Simulation summary

Q: What does r2SCAN+rVV10 give for polar orthorhombic (Pca21) ZrO2 with Er on 6.25% of the cation sites and compensating vacancies on 1.56% of the O sites (stress-free, one quasi-random Zr30Er2O63 cell, uniform polarization reversal through the tetragonal structure) (remark: not checked against measurements)?
A: The ΔEsw (switching barrier) is 30.5 meV per formula unit, the energy offset of the reversed-polarization state from the starting state, without dopant migration is 12.4 meV per formula unit and the Psp (half the switching charge along c) is 48.3 μC/cm².

Q: What does rev-vdW-DF2 give for a 4-atom Ir cluster on monolayer MoTe2 (lowest form found, unreacted with the surface) (remark: the same calculation in r2SCAN+rVV10 missed its lab check; rests on an intact structure that is metastable against reacting with the surface)?
A: The cluster binding energy per atom vs. separated adatoms on the surface (positive = bound) is 1.18 eV, the reaction energy for cluster(N) → cluster(N−1) + isolated adatom, all adsorbed is 2.16 eV, the E_form per atom (vs. bulk metal) is 2.88 eV, the Eb = (E_slab + n E_atom − E_cluster/slab)/n is 4.83 eV and the dissociation energy into adsorbed 2-atom and 2-atom clusters is 3.61 eV.

Q: What does optB88-vdW on rev-vdW-DF2 geometries give for an ordered monolayer of the alcohol C4H10O (R-OH → RO* + H*, R = butyl, H* on a surface anion) on clean monoclinic HfO2(-111) (remark: this kind of calculation missed its lab check; at one density or more, protons moved, so the layer isn't quite the equation's product)?
A: The packing density with the lower energy per molecule (2.29 vs. 4.58) is 2.29 molecules/nm².

Q: What does ωB97M-V//ωB97X-D3(BJ) give for the gas-phase dissociation HO2⁻ → O2 + H⁻ (parent molecule: hydroperoxyl radical) (remark: not checked against measurements)?
A: The 0 K dissociation energy is 2.20 eV.

Q: What does harmonic transition-state theory on rev-vdW-DF2 give for the formation of MoOBr2* and OH* from MoO(OH)Br2* on the Mo/N-terminated (001) facet of β-phase Mo2N (remark: this method missed its lab check on barriers)?
A: The 200 °C forward rate constant, log10(k/s⁻¹) is 2.8, the 300 °C forward rate constant, log10(k/s⁻¹) is 4.7, the 400 °C forward rate constant, log10(k/s⁻¹) is 6.0 and the log10 of the reverse reaction rate per site in s⁻¹ at unit coverages and 300 °C is 11.6.

Task: estimate the HSE06 on r2SCAN geometries result for an O atom (bonded to 2 Ga and 1 Zn; 3.15 Å from the defect) at interstitial H (charge -1; as a hydroxyl; nearest metals Zn at 2.4 Å, Zn at 2.4 Å, Ga at 2.6 Å, In at 2.9 Å and In at 3.5 Å) in low-density a-InGaZnO4 model with ρ = 5.24 g·cm⁻³ (remark: such values missed their lab check; a learned potential made the glass; it may ionize in a larger cell; metals trap two of the electrons, and in HSE06 such forms are almost never as stable as charge +1).
Answer: ¹⁷O NMR quadrupolar coupling parameter C_Q 5.59 MHz

Q: What does ωB97M-V/SMD//B3LYP-D4 give for the aqueous cleavage of the In-O bond of In(OH)2(H2O)-OGa(OH)2(H2O) (a cluster model of an oxide of In, Ga, Zn or Sn, such as IGZO or ITO) by H3PO4 (3 extra explicit H2O, [etchant] = 1 M, incoming ligand coordinates to the metal first) (remark: this method missed its lab check; the change with temperature is unreliable; the metal has fewer neighbors than in many solids, so may react far more easily than its film; the metal may hold too few waters; ωB97M-V's barriers on metals are below measured ones; forms with a further bridge, which can be much lower, were left out)?
A: The overall free-energy barrier ΔG‡ (80 °C, largest climb from the reactants or any earlier minimum) is 49.1 kJ mol⁻¹, the decadic logarithm of the Eyring–Polanyi rate per bond in s⁻¹ at 80 °C with etchant at 1 mol dm⁻³ is 5.6, the overall free-energy barrier ΔG‡ (160 °C, largest climb from the reactants or any earlier minimum) is 49.9 kJ mol⁻¹ and the decadic logarithm of the Eyring–Polanyi rate per bond in s⁻¹ at 160 °C with etchant at 1 mol dm⁻³ is 6.9.

Q: What does r2SCAN+rVV10 give for a freestanding Hf0.5Zr0.5O2 membrane with (001) faces and 8 cation layers, derived from the polar oIII polymorph (Pca2_1) (polarization along c, alternating Hf and Zr planes, 1 F⁻ adsorbed on the positive surface and as many O replaced by F on the negative surface per 26 Å² cell) (remark: not checked against measurements)?
A: The average bond length d_avg in cation layer 1 counted from the face on the positive side of the polarization is 2.059 Å, the average bond length d_avg in cation layer 2 counted from the face on the positive side of the polarization is 2.146 Å, the average bond length d_avg in cation layer 3 counted from the face on the positive side of the polarization is 2.141 Å, the average bond length d_avg in cation layer 4 counted from the face on the positive side of the polarization is 2.141 Å, the average bond length d_avg in cation layer 5 counted from the face on the positive side of the polarization is 2.140 Å and the average bond length d_avg in cation layer 6 counted from the face on the positive side of the polarization is 2.141 Å.

Task: estimate the r2SCAN (VASP) result for Fe interstitial at the (111) ISF in Ge (space group #227) (defect charge 0, most favorable bulk site taken as zero) (remark: not checked against measurements).
Answer: site energy ΔE for 6-fold Ge coordination, 0.0 Å from the central plane of the planar defect -0.116 eV, site energy ΔE for 3-fold Ge coordination, 0.8 Å from the central plane of the planar defect 0.210 eV, site energy ΔE for 6-fold Ge coordination, 1.6 Å from the central plane of the planar defect -0.136 eV, site energy ΔE for 4-fold Ge coordination, 1.6 Å from the central plane of the planar defect 0.168 eV, site energy ΔE for 6-fold Ge coordination, 3.3 Å from the central plane of the planar defect 0.037 eV and site energy ΔE for 6-fold Ge coordination, 11.5 Å from the central plane of the planar defect 0.170 eV

Task: estimate the PBEsol result for Hf-substituted wurtzite Al0.75Sc0.25N (cation-site fraction 6.25%) with compensating cation vacancies (cation-site fraction 2.08%) ((0001) film, εxx = εyy = -3%, single SQS cell (Al32Sc12Hf3N48)) (remark: not checked against measurements).
Answer: unit-cell dimension a 3.184 Å and lattice parameter c 5.084 Å

Task: estimate the one-shot HSE06 on r2SCAN+rVV10 orbitals and geometries result for a freestanding (10-10)-oriented film of wurtzite AlN (P63mc, 6 cation layers thick) (2×1 supercell, 3 HF adsorbed on each surface per 31 Å² cell) (remark: not checked against measurements; some molecules are loosely bound and turn easily; sensitive to the arrangement of H; the k-mesh can miss a band edge).
Answer: ionisation potential averaged over the two faces 9.12 eV, EA (average of both surfaces) 3.26 eV and calculated VBM–CBM gap (counting any surface states) 5.85 eV

Task: estimate the rev-vdW-DF2 result for the reaction Pt(CH3)2(CO)2(g) → Pt(s) + 2 CO(g) + 2 CH3(g) (remark: this method missed its lab check, putting depositions too far uphill).
Answer: electronic energy change of the reaction, ΔE 4.14 eV, Gibbs reaction energy at 200 °C, all gases at 1 bar each 1.83 eV, Gibbs reaction energy at 300 °C, all gases at 1 bar each 1.42 eV and Gibbs reaction energy at 400 °C, all gases at 1 bar each 1.01 eV

Task: estimate the r2SCAN+rVV10 result for an adatom of O on free-standing monolayer 2H-MoS2 (remark: not checked against measurements).
Answer: binding energy of the free neutral atom to the sheet (positive if bound) 3.40 eV

Q: What does a collision-limit estimate on PBE0-D3(BJ) give for the gas-phase reaction MoPhCl5 → MoCl5 + Ph (remark: not checked against measurements; at the collision or kT/h limit)?
A: The log10 of the upper limit to the high-pressure-limit rate constant (s⁻¹) at 400 °C is 13.1.

Q: What does LAK + Boltzmann transport give for Al-terminated CsCl-type RuAl(100) with one adsorbed Cl atom per cell (142 Å² surface cell) (remark: the same calculation in r2SCAN missed its lab check on pure metals; a wider cell would probably scatter more)?
A: The non-specularity 1 − p of electron scattering (0 if specular) is 0.022, the thickness-normalized surface resistivity contribution, Δρ·t per surface, thick film is 0.18 μΩ cm nm, the diffuse scattering cross section per defect is 1.1 Å² and the rise in ρd above the clean-surface value, normalised to one defect per nm² is 0.09 μΩ cm nm.

Q: What does RPBE give for Co3/Al(111) (most stable configuration found, no reaction with the surface) (remark: the same calculation in r2SCAN+rVV10 missed its lab check; rests on an intact structure that is metastable against reacting with the surface)?
A: The cluster binding energy per atom vs. separated adatoms on the surface (positive = bound) is 0.43 eV, the reaction energy for cluster(N) → cluster(N−1) + isolated adatom, all adsorbed is 0.82 eV, the E_form per atom (vs. bulk metal) is 0.79 eV and the Eb = (E_slab + n E_atom − E_cluster/slab)/n is 3.56 eV.

Q: What does r2SCAN+SOC + a Boltzmann size-effect model give for CaPd2P2 (space group #139) (no grain boundaries, completely diffuse surface scattering, orientation average) (remark: not checked against measurements; its bulk resistivity comes from a calculation that missed its lab check)?
A: The 295 K resistivity of a square nanowire, 5 nm × 5 nm cross-section is 54.9 μΩ-cm, the 295 K resistivity of a square nanowire, 10 nm × 10 nm cross-section is 39.9 μΩ-cm, the 295 K resistivity of a square nanowire, 20 nm × 20 nm cross-section is 32.2 μΩ-cm and the 295 K resistivity of a square nanowire, 50 nm × 50 nm cross-section is 27.7 μΩ-cm.

Task: estimate the r2SCAN+rVV10 result for the reaction 1/2 Cl2(g) → Cl(surface) on initially bare Ag(111), after adsorbing 4.6 Cl per nm² (0.86 nm² cell) (remark: this method missed its lab check).
Answer: integral reaction energy at this coverage, averaged from zero coverage -2.03 eV and ΔEr averaged over the coverage interval starting at 3.5 nm⁻² and ending at this coverage -2.01 eV

Q: What does ωB97M-V//ωB97X-D3(BJ) give for gaseous Ni(CO)2(NCMe) (name: (acetonitrile)dicarbonylnickel)?
A: The C 2p weight in the excess-electron MO of the relaxed anion is 36 %, the N 2p weight in the excess-electron MO of the relaxed anion is 30 %, the C 2s weight in the excess-electron MO of the relaxed anion is 10 %, the H 1s weight in the excess-electron MO of the relaxed anion is 5 %, the portion of the geometry-optimised anion's extra-electron orbital falling outside the shells occupied in the free atoms is 14 % and the rms radius of the added electron's orbital at the anion equilibrium geometry is 2.4 Å.

Task: estimate the HSE06 on r2SCAN+rVV10 geometries result for an antiparallel bilayer of BN in Ab Cb stacking (site order: bottom to top, uppercase = anion) (remark: not checked against measurements).
Answer: calculated VBM–CBM gap 5.50 eV

Q: What does PBE0-D3(BJ) give for gaseous V(NtBu)H3?
A: The permanent dipole moment is 1.39 D, the HOMO energy level is -8.15 eV, the calculated E_gap (HOMO-LUMO) is 5.98 eV, the zero-point energy (ZPE) is 384.0 kJ mol⁻¹, the standard molar entropy S°_m(298 K) is 376 J/(mol K) and the harmonic frequency of the strongest IR band is 1814 cm⁻¹.

Task: estimate the G₀W₀@r2SCAN + r2SCAN relaxation energies result for a Na substitutional on B in cubic BP (remark: a charge may not be stable; not converged with the cell's size; not checked against measurements).
Answer: double donor level (+2/+1) above Ev 0.05 eV and double acceptor level (−1/−2) above Ev 2.02 eV

Q: What does r2SCAN+rVV10 give for rutile TiO2 with 1 Y_Ti and 1 H_i per 16-f.u. cell (energetically most favorable arrangement found, stress-free (P1), referred to the ideal rutile cell with a ≤ b) (remark: not checked against measurements; the rutile cell can't hold a distortion that may lower it; the cell is polar, so this may be a frozen ferroelectric's response; undoped rutile TiO2 comes out much too soft; includes local shifts around the defects)?
A: The point-charge polarization with formal ionic charges is 7.1 μC/cm².

Q: What does vdW-DF2 give for Rh(111) with adsorbed AsH3 and no other surface species or termination layer (intact molecule, surface coverage 1.01 nm^-2) (remark: at best metastable, as a reacted form is lower in r2SCAN+rVV10)?
A: The length of the shortest adsorbate-to-surface As-Rh bond is 2.46 Å.

Q: What does PBE0-D3(BJ)//ωB97X-D3(BJ) give for gaseous ZnMe(nBu) (name: butyl(methyl)zinc)?
A: The vertical ionisation energy (VIE) is 8.66 eV.

Task: estimate the HISS result for an O vacancy holding two H in amorphous In-Ga-Zn oxide (In:Ga:Zn = 1:3:2) (8 sampled sites that can trap electrons, Fermi level at the conduction band minimum) (remark: a learned potential made the glass; not checked against measurements).
Answer: percentage of sites with q = +2 as the lowest-energy charge state 50 % and percentage of sites with q = 0 as the lowest-energy charge state 50 %

Q: What does ωB97X-D3(BJ) give for gaseous AlMe(nBu) (name: butyl(methyl)aluminium)?
A: The Hirshfeld partial charge on aluminum is 0.32 e, the Hirshfeld fragment charge of the CH3 ligand is -0.20 e, the Hirshfeld charge on the butyl ligand is -0.12 e, the Hirshfeld spin on Al is 0.77, the Hirshfeld spin population on the methyl ligand is 0.10 and the Hirshfeld spin population on the butyl ligand is 0.13.

Q: What does RPBE//rev-vdW-DF2 give for the (102) face of PtSi (space group #62) (outer planes as cut: Pt/Si/Pt/Si at depths of 0.0/0.6/0.7/1.0 Å, axes: 5.7 × 3.6 × 6.0 Å) (remark: not checked against measurements)?
A: The γ_surf is 1.28 J/m².

Q: What does PBEsol at r2SCAN's lattice give for interstitial H next to interstitial N in wurtzite GaN (space group P63mc) (charge 0, C1 symmetry)?
A: The H–N bond length at the defect is 1.043 Å, the H...N separation between the hydrogen of the defect and the closest acceptor it points towards is 2.072 Å and the nitrogen–nitrogen bond distance in the defect centre is 1.431 Å.

Task: estimate the r2SCAN+rVV10//rev-vdW-DF2 result for the reaction Ti(CH3CH(CH3)O)4(NH)* + H* → Ti(CH3CH(CH3)O)3(NH)* + CH3CH(CH3)OH* on N/Ti-terminated TiN(100) (remark: this method puts whole depositions too far uphill).
Answer: reaction energy for separately adsorbed reactants and products 0.51 eV

Q: What does RPBE//rev-vdW-DF2 give for Ti(CH3NCH2)(N(CH3)2)3 adsorbed on Al-terminated γ-TiAl(110) (remark: the same calculation in rev-vdW-DF2 missed its lab check)?
A: The formation energy (reference phases: Ti(s), CH4(g), NH3(g), H2(g)) is 8.98 eV.

Q: What does HSE06-D3(BJ)//r2SCAN+rVV10 give for the reaction Ti(tfac)* + Htfac(g) → Ti(tfac)2* + H* (on O) (tfac = trifluoroacetylacetonate) at a top Ti atom (originally bonded to 5 O) on TiO2 (rutile, P4₂/mnm, clean (110) surface) (cell area 1.15 nm²) (remark: not checked against measurements; a state may be metastable; sensitive to the slab's thickness)?
A: The reaction energy of the ligand uptake step is -0.38 eV.